Calculated properties

We ran HSE on HgZn2SSe2 in P3m1 and found that its lattice constant a is 4.063 Å and its lattice constant c is 10.07 Å.
We ran r²SCAN on MgScAlO4 in Imma and found that its lattice constant a is 5.873 Å, its lattice constant b is 6.002 Å and its lattice constant c is 8.346 Å.
We ran PET-MAD-S 1.6+D3(BJ) (machine-learned potential) on CuAg3Zn2Si2S8 in C2 and found that its transverse speed of sound in a polycrystal is 2.088 km/s and its elastic Debye temperature is 259.9 K.
We ran GGA-PBEsol on a (100) slab of Ba3Pt7Ga2 in C2/m (thickness t = 4.6 Å) and found that its work function is 3.27 eV.
We ran r2SCAN+D3(BJ)-ATM on Ba4Pd4LiAg3Zn4 in R3m and found that its volume is 24.3 Å³ per atom.
We ran HSE on Fe2CoNi3 in Cmmm and found that its density of states within about 0.4 eV of the Fermi level is 0.282 states/eV per atom, its spin polarisation near the Fermi level is -16.34 % and its largest spin moment on one atom is 3.328 μB.
We ran GW (G₀W₀@r2SCAN) on SnWO5 in C2 and found that its calculated widest gap near the Fermi level is 4.006 eV and its calculated gap between filled and empty levels is 4.006 eV.
We ran GGA-PBEsol on a (11-20) slab of Ti2NbMoC4 in R-3m (thickness t = 7.7 Å) and found that its surface energy is 3.45 J/m².
When a N_Si center in cubic BaSi2 (on 1 of 32 sublattice sites) is calculated with r2SCAN+rVV10, the substitution energy is 1.70 eV.
When MoPt5 in P-62m is calculated with r²SCAN, the calculated band gap is 0.00 eV.
When a neutral V_Ni center in Zr2Pt3NiSi4 in P-4m2 (40-atom supercell) is calculated with HSE (remark: doubtful: the average over energy may be far from the value at the Fermi level itself, and can even change the other way), the density of states within about 0.4 eV of the Fermi level is 0.273 states/eV per atom.
We ran WC on a Tl_Ga center (4-fold site) in Sr2Ni4Ga3Sn in C222 (on 1 of 9 sublattice sites) and found that its density of states within about 0.4 eV of the Fermi level is 0.586 states/eV per atom.
When a 2D sheet of Ag2TcI6 in R-3 (1-layer) is calculated with vdW-DF3-opt1, the density of states within about 0.2 eV of the Fermi level is 1.350 states/eV per atom.
When a (11-20) slab of Ru7Co in P-6m2 (thickness t = 6.7 Å) is calculated with N12, the work function is 4.18 eV.
When Zr3N2 in Immm is calculated with PET-OMAD-S (machine-learned potential), the bulk modulus is 179 GPa.
We ran HSE on a (110) slab of CaPtP in Pmc2_1 (thickness t = 3.8 Å) and found that its calculated smallest direct gap is 1.016 eV.
When a (010) slab of Rb2PdO2 in Immm (thickness t = 9.2 Å) is calculated with GGA-PBEsol, the electron affinity is 2.46 eV.
When a Ga_Al center (5-fold site) in LaCoAl6 in P4/mmm (on 1 of 24 sublattice sites) is calculated with r²SCAN, the density of states within about 0.4 eV of the Fermi level is 0.378 states/eV per atom.
When Nb substituting for Hf (site 2 of 4) in Hf4N3 in R3m (1 in 16) is calculated with revTPSS, the density of states within about 0.4 eV of the Fermi level is 0.427 states/eV per atom.
When a Rh_Ga center in β-CoGa (on 1 of 16 sublattice sites) is calculated with vdW-DF2 (remark: doubtful: it includes the strain energy of another functional's geometry), the substitution energy is 0.20 eV.
When a neutral Hf vacancy in HfTi3C2 in P63/mmc (48-atom cell, from the pure elements) is calculated with HSE (remark: doubtful: it includes the strain energy of another functional's geometry), the formation energy is 2.68 eV.
We ran GGA-PBEsol on a (100) slab of Mg2Zn3Se5 in I-4m2 (thickness t = 4.1 Å) and found that its calculated band gap is 2.55 eV.
We ran HSE on P substituting for O in SrBi2O6 in P-31m (1 in 18) and found that its calculated gap between filled and empty levels is 0.000 eV.
When a neutral Ru_Sc center (4-fold site) in Sc4RuZn in P4/mmm (24-atom cell, μ_i = μ_i(pure element)) is calculated with GGA-PBEsol (remark: doubtful), the formation energy is 0.47 eV.
We ran r²SCAN on a neutral V_Ta center in ZrTa2 in Fd-3m (24-atom supercell) and found that its density of states within about 0.4 eV of the Fermi level is 1.335 states/eV per atom.
When the (10-11) surface of Fr2BiF6 in P-3m1 (7.6 Å film) is calculated with r2SCAN+SOC (remark: doubtful: the average over energy may be far from the value at the Fermi level itself, and can even change the other way), the density of states within about 0.2 eV of the Fermi level is 0.575 states/eV per atom.
When Ca5Ag in P4/mmm is calculated with GGA-PBEsol, the calculated band gap is 0.00 eV.
When a (001) slab of ZrCoGa2 in Cmcm (thickness t = 9.5 Å) is calculated with LDA, the density of states within about 0.2 eV of the Fermi level is 0.562 states/eV per atom.
We ran PET-OMat-S (machine-learned potential) on Sc2Ni4Pt4ZnAu in Pmm2 and found that its volume is 15.1 Å³ per atom.
When Y4Ag3Zn in P4/mmm is calculated with r²SCAN, the density of states within about 0.4 eV of the Fermi level is 0.720 states/eV per atom.
When a (10-10) slab of Zr3Ir2RhGa3 in P-62m (thickness t = 6.2 Å) is calculated with HSE, the work function is 3.68 eV.
When PbBiAsO5 in P-1 is calculated with GGA-PBEsol, the formation energy is -1.35 eV per atom.